Simulation summary

We ran PW6B95-D3(BJ)//ωB97X-D3(BJ) on the gas-phase abstraction Sc(Me-amd)3 + OH → Sc(CH3NC(CH2)NCH3)(Me-amd)2 + H2O (Me-amd: N,N'-dimethylacetamidinate) (remark: the same calculation in ωB97M-V missed its lab check on transition metals' reaction enthalpies) and found that its H(products) − H(reactants) at 298 K is -87.5 kJ/mol.

When the Pb(Hf) defect in monoclinic hafnium oxide (charge +1, spin 1/2, about C1 symmetry, nucleus: O with 2 Hf at 2.14 to 2.17 Å and 1 Pb at 2.35 Å, with the most spin) is calculated with PBEsol on HSE06 geometries, the ¹⁷O A_iso is -15.0 MHz, the ¹⁷O anisotropic HFCC A_aniso (A∥ = A_iso + 2A_aniso) is -61.3 MHz, the ¹⁷O quadrupolar coupling constant CQ is -5.61 MHz and the Voronoi atomic spin population ρ is 0.427 electrons.

We ran DD-PBE0 on HSE06 geometries on S on N's site next to Ti on Al's site in wurtzite AlN (space group P63mc) (charge 0, spin 1, about C3v symmetry, nucleus: Al with 4 N at 1.86 to 1.94 Å, 2.72 Å from the atom with the most spin, mean of 3 alike) and found that its ²⁷Al nuclear quadrupole coupling constant (NQCC) is 2.76 MHz and its Voronoi atomic spin population ρ is 0.029 electrons.

We ran r2SCAN meta-GGA on a Zn atom (bonded to 4 O; 3.27 Å from the defect) at an O vacancy holding two H (charge 0; as two H on metals; the missing O was bonded to 1 In, 1 Ga and 1 Zn; nearest metals Ga at 1.7 Å, Zn at 2.1 Å, In at 2.2 Å, Zn at 3.4 Å and Ga at 3.5 Å) in amorphous oxide with a metal composition of In:Ga:Zn = 2:1:2 (remark: not checked against measurements; a learned potential made the glass; with the core hole its sign may differ) and found that its initial-state chemical shift of the Zn 1s binding energy from its mean in the defect-free film is 0.30 eV and its ΔEB(Zn 1s, initial state) with respect to the same site in the defect-free cell is 0.09 eV.

When the ligand transfer F* + CH3OH → OCH3* + HF, which hands OCH3 to a top Si atom (originally bonded to 3 O and 1 F) on F-covered α-cristobalite SiO2(101), 4.9 F per nm² (periodic surface cell, 1.63 nm² in area) is calculated with r2SCAN+rVV10 (remark: this method missed its lab check on barriers), the barrier height measured from the adsorbed state is 1.16 eV, the transition state energy with respect to the separated reactants is 0.73 eV, the reverse activation energy from the adsorbed products is 0.79 eV and the overall activation barrier including product desorption (maximum energy increase from any state to a subsequent one) is 1.16 eV.

We ran optB88-vdW//rev-vdW-DF2 on the Si2H6* → 2SiH3* step on Si-terminated Mo3Si(110) + 7.4 Br/nm² (slab area 1.35 × 10⁻¹⁴ cm² per cell) (remark: not checked against measurements; the layer rearranges into a higher form than its reference, and a lower one may exist; an adsorbed state may be short-lived) and found that its ΔEr (each adsorbed species calculated separately) is 1.07 eV.

When a surface Co atom (bonded to 9 Co, and to N and C of the adsorbate; 0.2 Å above the adsorbate-free surface's top heavy atom) beside the adsorbed product of the step NMe2* → MeN=CH2* + H* (earlier: NMe2 is adsorbed alone) on clean Co(0001) (coverage = 1.19/nm2) is calculated with PBEsol ΔSCF on r2SCAN+rVV10 geometries (remark: its lab check passed, but had no case like this; the product may have lower forms; about the mean of a spin-split line), the ΔEB(Co 2p3/2) relative to the substrate line is 0.04 eV.

We ran r2SCAN+rVV10 on a gain peak (mostly the N-H stretch of hydrogen-bonded NH2 bonded to Hf and Si) in the infrared difference spectrum (after less before, reacting groups only, field normal to the surface, 20 cm-1 line width) of the step N-H* + HfBr4 → N-HfBr3* + HBr on β-Si3N4(0001) with 6.0 NH2 and 6.0 NH per nm² (1.5 nm² cell) (remark: such values missed their lab check in r2SCAN+rVV10; the product may have lower forms) and found that its harmonic frequency ω is 3231 cm⁻¹.

When the Ag(Zr) defect in monoclinic zirconia (space group P2_1/c) (charge 0, spin 1/2, about C1 symmetry, nucleus: Zr with 7 O at 2.05 to 2.29 Å, 2.12 Å from the atom with the most spin) is calculated with PBEsol on HSE06 geometries (remark: a lower, rearranged state exists; the isotropic part lacks core polarization), the ⁹¹Zr anisotropic hyperfine coupling constant b (A∥ = a + 2b) is 0.41 MHz.

When an In atom (with a share of the trapped electrons; neighbours O at 2.11, 2.13 and 2.18 Å; nearest metal Ga at 2.75 Å; 1.49 Å from the defect) at an O vacancy (charge 0; the missing O was bonded to 1 In and 2 Ga; nearest metals In at 1.5 Å, Ga at 1.8 Å, Ga at 2.5 Å, Ga at 3.0 Å and Ga at 3.6 Å) in amorphous In-Ga oxide (In:Ga = 1:1) is calculated with r2SCAN ΔSCF (remark: not checked against measurements; a learned potential made the glass), the In 3d binding energy relative to the average for indium in the defect-free film is -0.11 eV.

When an O atom (bonded to C) of intact adsorbed CO2 on amorphous Al2O3 bearing 7.2 fluorine atoms per square nanometer (coverage = 0.90/nm2) is calculated with HSE06 ΔSCF on r2SCAN+rVV10 geometries (remark: its lab check passed, but had no case like this; one small patch, and a learned potential made the glass; the surface is metastable, as it has a lower form; less sure, as electrons probably drifted into a level that the hole pulls down), the O 1s BE (vs. E_vac of the adsorbate-free surface, one-point calibration to experiment) is 542.43 eV and the ΔEB(O 1s) relative to the substrate line is 4.71 eV.

When the Rh(Al) defect in ordered Ga0.5Al0.5Sb (space group P-4m2) (ordered alloy) is calculated with HSE06 hybrid DFT (remark: spin-orbit coupling matters here, and is left out; less sure for a partly filled d or f shell; a lower state may be missing), the (+/0) CTL above the VBM is 0.25 eV, the (+/0) CTL below the CBM is 0.84 eV, the (0/-) CTL above the VBM is 0.63 eV and the (0/-) CTL below the CBM is 0.46 eV.

When the reaction of adsorbed cyclo[CCCH2CH2CCHCH2CH] with adsorbed O to adsorbed cyclo[CCCH2CH2CCCH2CH] and OH on Ir(100) is calculated with RPBE//rev-vdW-DF2 (remark: not checked against measurements), the ΔEr (each adsorbed species calculated separately) is -0.58 eV.

When C on N's site next to C on N's site in BN (space group F-43m) (charge -1, spin 1/2, about C2v symmetry, nucleus: B with 4 N at 1.55 to 1.57 Å, 3.05 Å from the atom with the most spin, mean of 4 alike) is calculated with HSE06 hybrid DFT (remark: in a test radical the isotropic part was over 25% off the all-electron value), the ¹¹B isotropic HFCC is 1.09 MHz and the dipolar hyperfine coupling T of ¹¹B (A∥ = a_iso + 2T) is 0.74 MHz.

When (CH3)3CNH2* dissociation to CH3C(CH2)(CH3)NH2* + H* on NH/Ru(0001) with 7.9 NH species/nm² (slab area 1.02 × 10⁻¹⁴ cm² per cell) is calculated with optB88-vdW//rev-vdW-DF2 (remark: the same calculation in rev-vdW-DF2 missed its lab check on clean surfaces' barriers), the transition-state energy relative to that on the clean surface, both referenced to the gas phase is 0.88 eV.

When P on Si's site near the interface of SiO2 on Si3N4 (0.9 Å into the amorphous SiO2 from interface 2, at a site bonded to 1 N + 3 O) is calculated with HSE06 hybrid DFT (remark: one site in one model), the net spin magnetic moment in charge state 0 is 1 Bohr magnetons, the shortest bond distance from the P atom, to a neighbouring O, charge state 0 is 1.595 Å, the intrinsic atomic orbital charge, P atom, q = 0 is 1.65 e and the highest Hirshfeld atomic spin density, on P, q = 0 is 0.53 Bohr magnetons.

When the aqueous equilibrium [TeO(C2H4NO2)(OH)4]⁻ + C2H5NO2 ⇌ [TeO2(C2H4NO2)2(OH)]⁻ + 2 H2O (ligand, in any protonation state: glycinate) is calculated with r2SCAN-D4/SMD//B3LYP-D4 with no outer waters (remark: not checked against measurements, and ωB97M-V/SMD's mean absolute error on binding constants is 9.3 log units), the log Keq at 25 °C is -6.8.

When a Zr atom (bonded to 3 N, H and 2 C, and to W of the surface) of intact adsorbed ZrCp(NMe2)3 on bare W(110) (coverage 0.88 per nm²) is calculated with r2SCAN+rVV10 (remark: partly dissociated, with a bond stretched by over 18%), the distance from Zr to its nearest bonded N neighbour is 2.13 Å, the longest Zr–N bond length is 2.22 Å, the bond length d(Zr-H) is 2.21 Å, the distance from Zr to its nearest bonded C neighbour is 2.27 Å, the longest Zr–C bond length is 2.55 Å and the length of the Zr-W bond to the substrate is 2.96 Å.

When CH3CCCHCCHCH(ads) → CHCHCCHC(ads) + CH3C(ads) on mixed-terminated (Co/Si) CoSi2(110) is calculated with harmonic transition-state theory on RPBE//rev-vdW-DF2, the log10 of the forward rate constant in s⁻¹ at 200 °C is -1.2, the log10 of the forward rate constant in s⁻¹ at 300 °C is 1.1, the log10 of the forward rate constant in s⁻¹ at 400 °C is 2.7 and the log10 kb (s⁻¹ per site, unit coverages) at 300 °C is 2.2.

We ran LC-ωPBE-D3(BJ)/SMD//B3LYP-D4 on the silicon nitride wet-etch step in which aqueous F⁻ with NH4⁺ breaks the Si-N bond of the model cluster Si(NH2)F2-NHSiH3 (associative reaction path, 1 M etchant as a preformed complex, 3 added explicit waters) (remark: this method missed its lab check) and found that its fourth transition-state free energy with respect to infinitely separated reactants (hydrogen transfer, 25 °C) is -26.5 kJ/mol, its free energy of the adduct INT4 relative to the isolated reactants at 25 °C is -45.9 kJ/mol, its Gibbs free energy of the fifth transition state (Si–N bond cleavage) relative to the separated reactants at 25 °C is -12.6 kJ/mol and its ΔG of the product complex vs. separated reactants (25 °C) is -57.1 kJ/mol.

When SiH4 adsorbed on Si-terminated MnP-type RhSi(011) (axes b < a < c) precovered with 8.8 Cl per nm² (1.58 nm² cell) is calculated with optB88-vdW//rev-vdW-DF2 (remark: the same calculation in rev-vdW-DF2 missed its lab check on clean surfaces; it binds differently on the clean surface), the adsorption energy penalty vs. the clean surface (positive = weaker binding) is 0.10 eV.

We ran RPBE//rev-vdW-DF2 on the reaction Al(CH3)F* → AlF* + CH3* on Al-terminated Ni2Al3(10-11) (remark: this method puts whole depositions too far uphill) and found that its ΔEr (each adsorbed species calculated separately) is -0.40 eV.

We ran r2SCAN with semicore states on an O atom (bonded to 1 In and 2 Ga at 1.84 to 2.12 Å) (the lower in coupling of 2 such) in amorphous ternary oxide containing indium and gallium in a mole ratio of 1 to 2 (non-defective cell, melt-quench realization 4) (remark: such values missed their lab check; a learned potential made the glass) and found that its ¹⁷O quadrupolar coupling constant C_Q is 4.77 MHz.

We ran r2SCAN on r2SCAN+rVV10 geometries on a Cl atom (in CH3AlCl; bonded to Al, and to La of the surface; accepting 2 H bonds from O) of the adsorbed product of the step O-H* + AlMe2Cl → O-AlMeCl* + CH4 on hydroxylated hexagonal La2O3(0001), with 10.0 OH per nm² (coverage 0.83 per nm²) (remark: one of several forms of this termination; the surface is metastable, as it has a lower form; the product may have lower forms; a little less sure, as it converged slowly) and found that its Cl Bader charge (core-hole state, incl. hole charge) is -0.02 e and its Bader electron gain ΔN of the adsorbate in response to core ionization (overestimates the transferred charge) is 0.15.